{"compound": "AlGa2In2N5(100) surface", "space_group": "C2", "system": "3.7 Å thick film", "method": "HSE06", "EA [eV]": 3.6}
{"compound": "Fe3Ga", "space_group": "Pm-3n", "system": "Mn substituting for Fe, 1 in 24", "method": "PBEsol", "DOS near EF (about ±0.4 eV) [states/eV per atom]": 0.779, "degree of spin polarisation around EF [%]": 1.48, "total magnetic moment per cell [Bohr magnetons]": 50.84, "largest single-site spin moment (m_max) [Bohr magnetons]": 2.256}
{"compound": "Nb6Cr7", "space_group": "R-3m", "system": "(10-11) surface, 12.5 Å film", "method": "PBEsol", "DOS near EF (about ±0.2 eV) [states/eV per atom]": 1.176}
{"compound": "Cs3TeO3F3", "space_group": "R3", "method": "DD-PBE0", "calculated widest gap in the density of states around EF [eV]": 7.077, "calculated electronic gap between occupied and empty levels [eV]": 7.077}
{"compound": "ScInTe2", "space_group": "R-3m", "method": "PBEsol", "θD from elastic constants [K]": 218.7}
{"compound": "Zn6Pt3Ba2", "space_group": "P-62m", "method": "PET-MAD-S 1.6 (machine-learned potential)", "Voigt–Reuss–Hill shear modulus [GPa]": 21.91, "VRH-averaged elastic modulus E [GPa]": 58.25, "single-crystal elastic constant C11 [GPa]": 103.0, "single-crystal elastic constant C12 [GPa]": 49.61, "single-crystal elastic constant C13 [GPa]": 34.81, "single-crystal elastic constant C33 [GPa]": 77.45}
{"compound": "AlScN2(100) surface", "space_group": "P4/nmm", "system": "12.3 Å thick film", "method": "HSEsol", "ionization potential [eV]": 4.5}
{"compound": "AgAuSc", "space_group": "P4/nmm", "method": "PBEsol", "enthalpy of formation [eV per atom]": -0.6}
{"compound": "ZnCdMg2Te4", "space_group": "R3m", "system": "neutral Te antisite on the Cd site (TeCd), relative to the pure elements, supercell of 32 atoms", "method": "r2SCAN+SOC", "remark": "doubtful: it includes the strain energy of another functional's geometry", "energy of formation [eV]": 2.7}
{"compound": "Ag4Pd2Ca", "space_group": "I4/mmm", "system": "neutral Ag-site vacancy (VAg), 28-atom supercell", "method": "r2SCAN+D3(BJ)+SOC", "DOS near EF (about ±0.4 eV) [states/eV per atom]": 0.321}
{"compound": "Hf2Si", "space_group": "I4/mcm", "system": "Sn substituting for Si, 1 in 8", "method": "PET-OMat-S (machine-learned potential)", "substitution energy [eV]": 1.6}
{"compound": "ScYAs(101) surface", "space_group": "P4/nmm", "system": "3.6 Å thick film", "method": "r²SCAN", "mean distance to the closest neighbouring atom [Å]": 2.760, "height difference between the highest and lowest nuclei in the film [Å]": 3.117, "shortest interatomic distance [Å]": 2.721}